[DFT (PBEsol)] ZrPtNiZn [I-4m2, No. 119]: compression modulus = 176 GPa
[PET-MAD-S 1.6 (machine-learned potential)] Ti2Nb2C3N [Cmmm, No. 65]: compression modulus = 245 GPa
[SevenNet-0 (machine-learned potential)] Ta4CP [C2/m, No. 12] (remark: doubtful: it relaxed to a cell whose proportions differ from the given one's by over 8%): compression modulus = 148 GPa
[DFT-LDA] zinc silicate [I-42m, No. 121]: compression modulus = 112 GPa
[HSE06 hybrid DFT] Au5Ni [P4/mmm]: compression modulus = 153 GPa
[PET-OMat-S (machine-learned potential)] ordered W0.5Mo0.5Si2 [P4/nmm, No. 129]: compression modulus = 209 GPa
[DFT (PBEsol)] BaMg2S3 [P-3m1, No. 164]: compression modulus = 63 GPa
[DFT (PBEsol)] ordered Rb0.5K0.5TlCu2Te2 [C2/m, No. 12]: compression modulus = 36 GPa
[PET-OMat-S (machine-learned potential)] BeZn4Se3Te2 [Imm2, No. 44]: compression modulus = 52 GPa
[PET-OMat-S (machine-learned potential)] Y2TiNbGe2 [P-4m2, No. 115]: compression modulus = 86 GPa
[PET-OMAD-S (machine-learned potential)] Na8Se3O [Pm-3m]: compression modulus = 27 GPa
[DFT (PBEsol)] RbKTl2Br3Cl [Pm]: compression modulus = 18 GPa
[r2SCAN meta-GGA] V6Mo3MnCr2 [Cmmm, No. 65]: compression modulus = 237 GPa
[MACE-MPA-0+D3(BJ) (machine-learned potential)] CsLiZnSe2 [I-4m2, No. 119]: compression modulus = 28 GPa
[DFT (PBEsol)] ordered Ga0.2Al0.8N [R3m, No. 160]: compression modulus = 198 GPa
[DFT (PBEsol)] Al2BiSbO8 [Immm, No. 71]: compression modulus = 196 GPa
[GFN1-xTB (tight binding)] Al4NP2As [R3m, No. 160]: compression modulus = 73 GPa
[DFT-LDA] B2 YZn: compression modulus = 73 GPa; vs observed: bulk modulus 62 GPa
[PET-MAD-S 1.6 (machine-learned potential)] AgGa2SbSe2 [I-4m2]: compression modulus = 50 GPa
[DFT (PBEsol)] ordered In0.5Ga0.25Al0.25Sb0.25P0.75 [Pm, No. 6]: compression modulus = 67 GPa
[MACE-MPA-0 (machine-learned potential)] CaCdCu4O6 [Pmm2]: compression modulus = 72 GPa
[DFT (PBEsol)] Ti6InGa [P-6m2]: compression modulus = 123 GPa
[SevenNet-0+D3(BJ) (machine-learned potential)] Sr6SnSiNF [F-43m, No. 216]: compression modulus = 35 GPa
[rVV10] LiH3S2 [C2/m]: compression modulus = 13 GPa